| Compound | Symmetry | Case | Method | net magnetic moment μ [Bohr magnetons per atom] |
|---|---|---|---|---|
| TiMnAs | P-62m, hexagonal | - | DFT-PBEsol | 0.11 |
| Fe4PtPdNi2 | Cmmm | at 10 GPa | DFT (LDA) | 1.52 |
| Ti3Ru | Fm-3m | at 7.5 GPa | DFT-r2SCAN | 0.69 |
| CaCoOS | Cmc2<sub>1</sub>, orthorhombic | - | DFT-r2SCAN | 0.00 |